Calculated properties

Calculations on an O atom (bonded to 2 Ga and 1 Zn; 3.81 Å from the defect) at interstitial H (charge +1; as a hydroxyl; nearest metals Ga at 2.6 Å, Ga at 2.6 Å, In at 2.7 Å, Zn at 2.8 Å and Ga at 2.8 Å) in amorphous In-Ga-Zn oxide (In:Ga:Zn = 2:3:1) with HSE06 on r2SCAN geometries (remark: such values missed their lab check; a learned potential made the glass; includes a lasting rearrangement of the glass) yield a NQCC C_Q for ¹⁷O of 4.85 MHz.